Computed values

crystal  case  theory  remark  result
bulk InN (P63mc) in which sulfur occupies 6.25% of the nitrogen positions (impurity density 2.0×10²¹ cm⁻³)  periodic dopants in charge state q = 0, undoped lattice parameters from r2SCAN, w/o SOC  TASK on r2SCAN geometries  the same calculation in HSE06 missed its lab check  rise of the absorption edge (undoped host with as many electrons in rigid bands) 2.334 eV; optical effective mass (undoped host with as many electrons in rigid bands) 0.525 m_e; unscreened plasma energy (undoped host with as many electrons in rigid bands) 2.30 eV
amorphous In-Ga-Zn oxide (In:Ga:Zn = 1:4:1)  Ga atom (bonded to 4 O; 2.38 Å from the defect) at interstitial H (charge +1; as a hydroxyl; nearest metals Ga at 2.4 Å, Ga at 2.4 Å, Ga at 2.8 Å, Zn at 2.9 Å and Ga at 3.0 Å)  DFT (r2SCAN)  such values missed their lab check; a learned potential made the glass  quadrupole coupling C_Q of ⁷¹Ga -19.2 MHz; field-gradient asymmetry η 0.70
Ru(0001), with a quarter layer of O in hcp hollows (2×2)  surface Ru atom (bonded to 9 Ru, and to Cl and Si of the adsorbate; 1.2 Å below the adsorbate-free surface's top heavy atom) beside the adsorbed product of the step Si2Cl6 → SiCl3* + SiCl3* (SiCl3 = trichlorosilyl), coverage 0.99 per nm²  PBEsol ΔSCF on r2SCAN+rVV10 geometries  its lab check passed, but had no case like this; the product may have lower forms  core-level Ru 3d5/2 binding energy (from the Fermi level, calibrated to one measured line) 279.80 eV; core-level Ru 3d5/2 binding-energy shift (relative to the substrate's own line) -0.19 eV
hydroxylated α-cristobalite SiO<sub>2</sub>(101) (single silanols, 4.9 OH/nm²)  band of the Sn-O stretch of OH bonded to Sn (the higher in wavenumber of 2 such; one mode per cell) at the reacting site before the step Sn-O-H* + HfCl4 → Sn-O-HfCl3* + HCl (earlier: SnCl4 binds at O-H and loses Cl as HCl, then H2O replaces the grafted group's Cl with OH, releasing HCl (three times)), A<sub>cell</sub> = 1.6 nm²  rev-vdW-DF2  such values missed their lab check in r2SCAN+rVV10  harmonic wavenumber 597 cm-1
polar orthorhombic (Pca21) ZrO2 with Ho on 18.8% of the cation sites and compensating vacancies on 4.69% of the O sites  stress-free, one quasi-random Zr26Ho6O61 cell, single domain, axis 1 the long one and 3 along the polarization as counted from fluorite  hybrid DFT (HSE06)  not checked against measurements; the polar phase is strongly distorted; a more distorted form of the stress-free polar phase is lower  piezoelectric constant d33 0.2 pm/V; piezoelectric constant d31 2.0 pm/V; piezoelectric constant d32 -1.4 pm/V; piezoelectric constant d15 4.0 pm/V; piezoelectric constant d24 12.0 pm/V; piezoelectric constant d33,f of a clamped film (along c) 0.15 pm/V
bare (010) facet of the β polymorph of Ga<sub>2</sub>O<sub>3</sub>  ordered monolayer of the phosphonic acid C4H11O3P (R-PO(OH)2 → RPO3H* + H*, R = butyl, H* on a surface anion), 3-molecule cell, 4.37 molecules/nm²  optB88-vdW on rev-vdW-DF2 geometries  this kind of calculation missed its lab check; such changes were mostly too negative; protons moved, so the layer isn't quite the equation's product  change in work function on coating (the step in the vacuum level, with no band bending) -1.20 eV
the reaction CH3OH* → CH3O* + H* on Ir(211) precovered with 1.6 (MeCp) per nm²  1.82 nm² cell  rev-vdW-DF2  -  O-H distance in the transition state (breaking bond) 1.36 Å; magnitude of the transition state's imaginary frequency (rigid slab) 1124 cm-1; net Bader charge on the adsorbate in the transition state -0.20 e; zero-point correction to the forward barrier -0.20 eV
pristine (001) facet of monoclinic-phase ZrO<sub>2</sub>  ordered monolayer of the alcohol C8H18O (R-OH → RO* + H*, R = octyl, H* on a surface anion), 2-molecule cell, 2.48 molecules/nm²  optB88-vdW on rev-vdW-DF2 geometries  this kind of calculation missed its lab check; such changes were mostly too negative; the surface may rebuild to a lower form  change in work function on coating (the step in the vacuum level, with no band bending) -0.97 eV